First-principles data

Task: estimate the PET-OMat-S+D3(BJ) (machine-learned potential) result for Mg2Ga2S2Se3 (space group P-3m1).
Answer: modulus of rigidity (Hill average) 21.61 GPa, Young's modulus (Voigt–Reuss–Hill average) 54.78 GPa, single-crystal elastic constant C11 96.22 GPa, single-crystal elastic constant C12 34.05 GPa, single-crystal elastic constant C13 15.22 GPa and single-crystal elastic constant C33 53.54 GPa